Simulation summary

formula & space group & case & functional & remark & result \\
\hline
strontium hexagallate magnetoplumbite & - & neutral vacancy on the oxygen sublattice (V$_\text{O}$), site 6h at 0.82 0.64 0.25, O-rich & r2SCAN & - & unrelaxed E$_{form}$ 5.13 eV; Δμ$_{tot}$ 0.0 Bohr magnetons \\
rutile titania & - & V$_\text{O}$-mediated N$_\text{O}$ diffusion, +1 charge state & r2SCAN & The test that the top is a first-order saddle didn't settle & 3D migration barrier 1.37 eV; highest saddle-point energy for solute jumps 1.30 eV \\
dysprosium iodate (Dy(IO$_{3}$)$_{3}$) & P2$_{1}$/c & electron self-trapping & r2SCAN & - & E$_{trap}$ 1.29 eV; level depth from the CBM (E$_{CBM}$ − E) 3.23 eV; structural distortion energy ΔE$_{dist}$ 1.94 eV; hopping activation energy E$_{a}$ 0.74 eV \\
Ba4Si3Br2 & P21/c & (100) surface, ending in Br over Br and Ba & r2SCAN+rVV10 & - & surface energy per unit area 0.34 J m-2 \\
Ba2CaC6O6N6 & R-3 & F on O's site, in equilibrium with the phases into which the crystal would decompose & r2SCAN with HSE06 band edges & further charges may be stable & E$_{form}$ at the VBM (q = +1) -0.59 eV; E$_{form}$ at the VBM (q = 0) 3.11 eV; E$_{form}$ at the VBM (q = -1) 6.68 eV \\
BaSr$_{2}$As$_{2}$ & P-3m1 & hydrogen in an interstitial position (H$_\text{i}$) & HSE06 & - & (+1/−1) charge transition level above the VBM 1.10 eV; (+1/−1) charge transition level below the CBM 0.92 eV \\
O1-nickel dioxide & - & chlorine substituting for oxygen (Cl$_\text{O}$), in equilibrium with the phases into which the crystal would decompose & r2SCAN+rVV10 with HSE06 band edges & - & E$_{form}$ at the VBM (q = +1) 0.83 eV; E$_{form}$ at the VBM (q = 0) 2.50 eV; E$_{form}$ at the VBM (q = -1) 4.60 eV \\
Sr$_{2}$CuO$_{2}$(CO$_{3}$) & I4/m & (101) slab, Cu$_{2}$O$_{2}$-terminated, with O beneath, from the bulk band edges & r2SCAN & - & IP 4.81 eV \\